## substitutional C on an O site near the amorphous SiO<sub>2</sub>/amorphous InGaZnO<sub>4</sub> interface, 2.5 Å into the amorphous InGaZnO4 from interface 2
TASK results
remark: one site in one model; one charge is only metastable; the glass itself may hold the carrier; includes a wider rearrangement of the stack; an unsure charge correction; the same calculation in HSE06 missed its lab check
transition level above valence band of amorphous InGaZnO4 (+6/+5): 2.65 eV